Computed values

1. RuScTa<sub>2</sub>(010) (No. 71), film 9.0 angstroms in thickness: HSE electron work function 4.49 eV
2. Mg<sub>5</sub>Sc<sub>4</sub>(100) (No. 139), film 9.4 angstroms in thickness: r²SCAN electron work function 3.51 eV